Hg4Mg4RbCsAs6 (Fmmm, orthorhombic) was studied in SG4, where its ΔH_mix relative to CsMg2Hg2As3 (Pmmm) and RbMg2Hg2As3 (Pmmm) equals 0.649 meV per atom.